DFT results

We ran PBEsol ΔSCF on r2SCAN geometries on substitutional Sn on the Hf site paired with substitutional Zr on the Hf site (Sn_Hf–Zr_Hf) in baddeleyite-type HfO2 (charge 0, atom: Sn with 7 O at 2.04 to 2.39 Å, part of the defect) (remark: such values missed their lab check, which had only other elements) and found that its core-level Sn 3d binding-energy shift (relative to Sn on Hf's site at charge 0) is 0.00 eV.